Simulation summary

- N$_2$ adsorbed on hydroxylated α-cristobalite SiO$_2$(101) with 4.9 single Si–OH groups per nm², coverage 0.61 per nm², intact: r2SCAN+rVV10 (remark: this method missed its lab check) electronic adsorption energy ΔE$_{ads}$, exothermic negative -0.17 eV
- Ti(NMe2)4 adsorbed on Si(100)-(2×1), with one H on each dimer atom, coverage 0.85 per nm², intact: RPBE-D3//r2SCAN+rVV10 (remark: not checked against measurements) electronic adsorption energy ΔE$_{ads}$, exothermic negative -0.61 eV
- TiCl$_4$ on clean monoclinic HfO$_2$(001), coverage 0.95 per nm², intact: RPA@PBEsol//r2SCAN+rVV10 (remark: not checked against measurements; the surface is metastable, as it has a lower form; at best metastable, as a reacted form is lower in r2SCAN+rVV10) electronic adsorption energy ΔE$_{ads}$, exothermic negative -2.79 eV
- CF3 adsorbed on hydroxylated α-Al2O3(0001), with 15.3 bridging OH per nm², coverage 0.73 per nm², intact: rev-vdW-DF2//r2SCAN+rVV10 (remark: not checked against measurements) electronic adsorption energy ΔE$_{ads}$, exothermic negative -0.25 eV